Simulation summary

| Formula | Space group | Case | Functional | Result |
|---|---|---|---|---|
| tetragonal Rb2Mg2SbBi | P4mm | - | GGA-PBE | lowest zone-center optical phonon frequency (negative if imaginary) 55.24 cm⁻¹ |
| cubic CoAl3 | Pm-3m | uniaxially strained by +1.5% along [111] | GGA-PBE | lowest zone-center optical phonon frequency (negative if imaginary) 110.7 cm⁻¹ |
| hcp Cu | - | - | GFN1-xTB (tight binding) | lowest zone-center optical phonon frequency (negative if imaginary) 66.35 cm⁻¹ |
| ScAlN2 | R-3m | - | GGA-PBE | lowest zone-center optical phonon frequency (negative if imaginary) 205.6 cm⁻¹; average electronic part of the relative permittivity 7.980 |
| hexagonal Li2AgNbO4 | P-6m2 | - | MACE-MPA-0 (machine-learned potential) | lowest zone-center optical phonon frequency (negative if imaginary) -67.26 cm⁻¹ |
| trigonal CdGeNP | P3m1 | - | GGA-PBE | lowest zone-center optical phonon frequency (negative if imaginary) 80.23 cm⁻¹ |
| trigonal ordered WS0.5Se1.5 | P3m1 | - | PBE+D3(BJ) | lowest zone-center optical phonon frequency (negative if imaginary) 27.55 cm⁻¹; average electronic part of the relative permittivity 12.79; polarization-averaged long-wavelength refractive index 3.576 |
| trigonal Si3As4 | P31c | -1.2% (0001) biaxial strain | PET-MAD-S 1.6+D3(BJ) (machine-learned potential) | lowest zone-center optical phonon frequency (negative if imaginary) 58.81 cm⁻¹ |
| orthorhombic AlZn | Pmma | - | CHGNet 0.3.0 (machine-learned potential) | lowest zone-center optical phonon frequency (negative if imaginary) 39.79 cm⁻¹ |
| hexagonal HfMo2N3 | P-6m2 | - | PET-MAD-S 1.6 (machine-learned potential) | lowest zone-center optical phonon frequency (negative if imaginary) 80.32 cm⁻¹ |
| fluorite-type CoSi2 | Fm-3m | biaxially strained by -2.25% in the (111) plane, cell otherwise fixed | GGA-PBEsol | lowest zone-center optical phonon frequency (negative if imaginary) 366.4 cm⁻¹ |
| trigonal TaTiMoP3 | P3m1 | - | PET-OMat-S (machine-learned potential) | lowest zone-center optical phonon frequency (negative if imaginary) 132.4 cm⁻¹ |